DFT results

- dried amorphous SiO2, with strained, exposed Si and 1.4 free OH per nm², C atom (bonded to 3 H and O; C-O 1.44 Å; one of 2 alike) of intact adsorbed SiPh(OMe)3, coverage 0.69 per nm²: r2SCAN ΔSCF on r2SCAN+rVV10 geometries (remark: not checked against measurements; one small patch, and a learned potential made the glass; the surface is metastable, as it has a lower form; at best metastable, as a reacted form is lower) C 1s binding energy shift with respect to C bonded to 3 H and O in gaseous PhSi(OMe)3 0.20 eV, initial-state part of the C 1s shift (relative to C bonded to 3 H and O in gaseous SiPh(OMe)3) 1.15 eV, final-state (screening) part of the C 1s shift (relative to C bonded to 3 H and O in gaseous SiPh(OMe)3) -0.95 eV
- polar orthorhombic (Pca21) Hf0.5Zr0.5O2 with Sr on 3.12% of the cation sites and compensating vacancies on 1.56% of the O sites, (111) film at -3% biaxial strain, one quasi-random Zr16Hf15SrO63 cell, uniform polarization reversal with oxygen crossing the cation planes, through Pbcm: DFT (r2SCAN) (remark: not checked against measurements) ΔE_sw (switching barrier) 129.9 meV per formula unit, ΔE between final and initial polarization states, E_final − E_initial, with dopants kept on their original sites -1.3 meV per formula unit, P_s along c (ΔP/2) 64.2 μC/cm2